Calculated properties

glassy InGaZnO4, O atom (bonded to 2 In, 1 Ga and 1 Zn; 3.16 Å from the defect) at interstitial H (charge -1; as H on metal; nearest metals Zn at 1.7 Å, In at 2.1 Å, Zn at 2.9 Å, Ga at 3.0 Å and In at 3.2 Å)
functional: r²SCAN
remark: such values missed their lab check; a learned potential made the glass; usually not the lowest form at this charge; includes a lasting rearrangement of the glass
quadrupole coupling C_Q of ¹⁷O: 3.52 MHz
field-gradient asymmetry η: 0.66